{"formula": "monoclinic Ga2O3", "case": "pair made of Be replacing Ga and F replacing O, charge +1, spin 1/2, on the Ga site with 4 O at a mean 1.84 Å and the O site with 3 Ga at a mean 1.91 Å, about C1 symmetry, nucleus: Ga with 4 O at 1.81 to 1.93 Å, 1.93 Å from the atom with the most spin", "xc": "hybrid DFT (HSE06)", "remark": "the isotropic part lacks core polarization", "isotropic hyperfine parameter a(⁶⁹Ga) [MHz]": -67.8, "axial hyperfine coupling constant b of ⁶⁹Ga (with A∥ = a + 2b) [MHz]": -1.24}
{"formula": "wurtzite GaN", "sg": "P63mc", "case": "N on Ga's site, charge -2, spin 1, about C1 symmetry, nucleus: Ga with 4 N at 1.91 to 1.94 Å, 2.72 Å from the atom with the most spin", "xc": "DD-PBE0 on HSE06 geometries", "remark": "the state is in doubt; the ground state is unsure; the isotropic part lacks core polarization", "isotropic hyperfine parameter a(⁶⁹Ga) [MHz]": 141, "axial hyperfine coupling constant b of ⁶⁹Ga (with A∥ = a + 2b) [MHz]": 11.0}